First-principles data

compound & symmetry & theory & enthalpy of mixing ΔH_mix from the P63mc end members CdO and CdS [meV/atom] \\
\hline
Cd6SO5 & R3 & HSE06 & 29.54 \\